formula, space group, functional, E_f [eV/atom], experiment
A15 GaV3, -, DFT-PBEsol, -0.20, -
trigonal Cs2TeO3, P321, DFT-r2SCAN, -1.61, -
HfV2S4, P21212, DFT-r2SCAN, -1.51, -
Sc4Fe2AlSi3, P-1, DFT-r2SCAN, -0.61, -
rhombohedral Rh3Na2As, R-3m, r2SCAN+rVV10, -0.14, -
MgAl2TiO6, R3, DFT-r2SCAN, -3.23, -
TaBO4, I-4, DFT-r2SCAN, -2.73, -
hexagonal GaHfPt2, P6_3/mmc, DFT-r2SCAN, -1.08, -
monoclinic Bi2O3, C2/m, r2SCAN+rVV10, -1.29, "Bi2O3 (monoclinic, P21/c): formation enthalpy = -574 kJ/mol (298 K)"
orthorhombic LuLaSe3, Cmcm, DFT-r2SCAN, -2.24, -
tetragonal FeTlO2, I-42d, DFT-r2SCAN, -1.32, -
U3P3S, R3c, DFT-PBE, -1.11, -
hexagonal EuCa2B6, P6/mmm, DFT-r2SCAN, -0.20, -
trigonal Ga3AgY2, P3m1, DFT-r2SCAN, -0.65, -
W3MoTcN3, P3m1, DFT-r2SCAN, -0.33, -
MnFe3Si, R3m, DFT-r2SCAN, -0.12, -